Simulation summary

crystal	symmetry	functional	average volume per atom [Å^3/atom]
Ca2CuZn7	P-4m2	r2SCAN	18.2
Na3Eu3AlP4	P63mc	r2SCAN	24.4
CsLuZnSe3	Cmcm	r2SCAN+rVV10	28.7
V5GaSn2	I4/mcm	r2SCAN	16.5
Cs4KPu3Cl12	Im-3m	r2SCAN+rVV10	35.1
Ag4PdF5	I4/m	r2SCAN	14.7
Ni2CuSn4	R-3m	r2SCAN	18.6
Y5Rh2Pt2	Cmce	r2SCAN	22.8
Hf3Au4Sn4	I-42m	r2SCAN	24.0
Cu2IrCl8	P-1	r2SCAN+rVV10	21.9
La6Ag2In	Immm	r2SCAN	32.5
SbI3Br2Cl6	P-1	r2SCAN+rVV10	32.7
Rb2(SH)Br	P21/m	r2SCAN+rVV10	31.4
RhRuO4	I41md	r2SCAN	10.4
Ba3InGa	C2/m	r2SCAN	43.1
CaRuPdSi2	I-4m2	r2SCAN	16.9